Computed values

| formula | symmetry | case | functional | remark | phonon frequency (below which 50% of the heat is carried) [THz] | phonon mean free path (below which 50% of the heat is carried) [nm] |
|---|---|---|---|---|---|---|
| GaInZnO4 | R3m, no. 160 | Fe-on-Ga substitution, modeled as ordered, 1 x 10^20 defects per cm^3 of charge +1 and 4 unpaired spins, ignoring phonon scattering by free carriers, within the RTA at 300 K | r²SCAN + T-matrix and Boltzmann transport | this method missed its lab check on dopants that give free carriers; the defect's scattering is probably a little low; leaves out scattering by the defect's spin or reorientation; the change in the bonds probably reaches beyond the atoms calculated; the real, disordered material conducts heat much less well | 1.7 | 190 |
| Si | - | Cr at an interstitial site, defect density 1e20 cm-3, +1 charge state, 5 unpaired spins, 300 K, BTE-RTA, electron-phonon scattering not included | r²SCAN + T-matrix and Boltzmann transport | this method missed its lab check on dopants that give free carriers; leaves out scattering by the defect's spin or reorientation | 1.5 | 1500 |